the (110) MgNiIrIn surface in F-43m, #216 (spin-paired calculation) was studied in GGA-PBEsol, where its surface energy equals 1.42 J/m². the (0001) LiRh$_{7}$O$_{12}$ surface in R3, #146 was studied in r²SCAN, where its surface energy equals 1.19 J/m². Within r2SCAN+rVV10, the (100) surface of Y2S3 in Fddd is found to have a surface energy of 0.67 J/m². Within r2SCAN+rVV10, the (10-10) KW$_{3}$Te$_{3}$ surface in P6$_{3}$/m, #176 is found to have a surface energy of 0.28 J/m².